crystal  space group  case  functional  result
TaRuSi  Ima2  +1% biaxial strain in the (001) plane  SevenNet-0 (machine-learned potential)  strain energy per atom 1.881 meV/atom; avg. in-plane stress (+ = tension) 2.013 GPa
orthorhombic phosphorus pentaselenide  Fdd2  (100) in-plane biaxial strain of +2.4%  optB88-vdW  calculated smallest valence-to-conduction band gap at the same k-point 0.288 eV
Bi2InGaO6  P-6m2  -  r²SCAN  hole conductivity effective mass (directional harmonic mean) 1.314 m_0
orthorhombic CdAgPO$_4$  Cmcm  -  MACE-MPA-0+D3(BJ) (machine-learned potential)  bulk modulus 105 GPa